Calculations on ordered Ge0.75Si0.25C (P-6m2, No. 187) (+2% [11-20] uniaxial strain, lateral dimensions fixed) with HLE16 yield a hole effective mass m_h* harmonically averaged over directions of 0.941 m_0.
With BEEF-vdW, we obtain for Cu2ZnCdGa2S6 (P1) a hole effective mass m_h* harmonically averaged over directions of 0.437 m_0.
Calculations on ordered In0.5Al0.5N (Pmc21, No. 26) with TPSS yield a hole effective mass m_h* harmonically averaged over directions of 0.463 m_0.
Calculations on MgSb4Te7 (P-3m1, No. 164) with HLE16 yield a hole effective mass m_h* harmonically averaged over directions of 0.238 m_0.
Calculations on C8H6BrN3O2 (P-1, No. 2) (-2.4% biaxial strain parallel to (001)) with rVV10 (remark: doubtful) yield a hole effective mass m_h* harmonically averaged over directions of 2.853 m_0.
With mBJ, we obtain for In3BP3As (Amm2, No. 38) a hole effective mass m_h* harmonically averaged over directions of 0.188 m_0.
With DFT-PBEsol, we obtain for MgZn2InGaO6 (Pm, No. 6) (+1.5% biaxial strain parallel to (001)) a hole effective mass m_h* harmonically averaged over directions of 0.831 m_0, an energy difference ΔE with respect to the unstrained lattice of 4.518 meV atom⁻¹ and a mean in-plane normal stress in the tension-positive convention of 4.107 GPa.
With DFT (LDA), we obtain for C10H20MgO12 (P-1) (at 0.5 GPa) (remark: doubtful) a hole effective mass m_h* harmonically averaged over directions of 4.091 m_0.